Calculations on LaCo₂SbAs [No. 42] with HSE06 (remark: doubtful) yield an energy of mixing from LaCo2As2 and LaCo2Sb2 in the I4/mmm structure of 7.482 meV/atom.